Computed values

Within r2SCAN meta-GGA, Ni3V2Se8 (Pbam) is found to have an energy separation ΔE to the next valence band of 0.00 eV. Within r2SCAN+rVV10, Cs3GaAs2 (P21/c) is found to have an energy separation ΔE to the next valence band of 0.00 eV.